Computed values

| formula | symmetry | functional | result |
|---|---|---|---|
| La₂NiSe | No. 63 | r2SCAN+rVV10 | interband imaginary permittivity ε″ at 3 eV 5.9; interband imaginary permittivity ε″ at 5 eV 6.9 |
| Pt₉In₂Al | No. 123 | r2SCAN | interband imaginary permittivity ε″ at 0.5 eV 26; interband imaginary permittivity ε″ at 0.75 eV 26; interband imaginary permittivity ε″ at 1 eV 28; interband imaginary permittivity ε″ at 1.25 eV 24; interband imaginary permittivity ε″ at 1.5 eV 25; interband imaginary permittivity ε″ at 2 eV 39 |